First-principles data

Within r2SCAN meta-GGA, a lanthanum substitutional on calcium adjacent to a sodium substitutional on calcium (La_Ca–Na_Ca) in cubic CaF2 (charge state 0) (remark: such values missed their lab check, which had only other elements) is found to have an initial-state F 1s core-level binding-energy shift relative to the perfect crystal, averaged over 2 atoms 1.4 Å from the defect center of 0.33 eV, an initial-state F 1s core-level binding-energy shift relative to the perfect crystal, averaged over 3 atoms 3.0 Å from the defect center of -0.47 eV, an initial-state ΔEB(F 1s), defective minus perfect crystal, for a single atom 3.1 Å from the defect centre (lower signed value of 2 site types there) of -0.47 eV, an initial-state ΔEB(F 1s) w.r.t. perfect crystal (avg. of 4 atoms at r = 3.1 Å from defect center, higher-valued of 2 site types at this r) of 0.64 eV, an initial-state F 1s core-level binding-energy shift relative to the perfect crystal, averaged over 2 atoms 4.1 Å from the defect center of -0.51 eV and an initial-state F 1s core-level binding-energy shift relative to the perfect crystal, averaged over 2 atoms 4.2 Å from the defect center of 0.65 eV.